Computed values

[DD-PBE0 on HSE06 geometries] HfO2 in Pca21, W on Hf's site, charge 0, spin 1, about C1 symmetry, nucleus: Hf with 7 O at 2.04 to 2.24 Å, 3.43 Å from the atom with the most spin (remark: the electron may be partly the host's own): N↑ − N↓ in the atom's Voronoi cell = 0.004 electrons